Computed values

At the harmonic transition-state theory on rev-vdW-DF2 level, decomposition of adsorbed CHC(C)CH(O)CC to adsorbed CHC(C)CHO and adsorbed C2 on the Ir(100) surface (remark: this method missed its lab check on barriers) shows a log10(k_f/s⁻¹) at 200 °C of 8.9, a log10(k_f/s⁻¹) at 300 °C of 9.7, a log10(k_f/s⁻¹) at 400 °C of 10.2 and a log10 of the site-normalized backward rate constant in s⁻¹ at unit coverages, 300 °C of 5.8.